ordered W0.6Mo0.4Si2 (#12) / GGA-PBEsol / average volume per atom: 13 A^3/atom
PbSi4Ge5 (#119), -2% (001) biaxial strain / r2SCAN meta-GGA / strain energy per atom: 8.433 meV atom⁻¹ / mean biaxial stress (tension positive): -2.996 GPa
PdNi (#74) / SevenNet-l3i5 (machine-learned potential) / polycrystalline shear wave velocity: 2.493 km s⁻¹ / elastic Debye temperature θD: 350.4 K
Bi2RuFeO6 (R3), +3% biaxial strain in the (0001) plane, other dimensions held / GGA-PBEsol / largest on-site spin moment: 3.647 Bohr magnetons / strain energy per atom: 24.38 meV atom⁻¹ / mean biaxial stress (tension positive): 10.23 GPa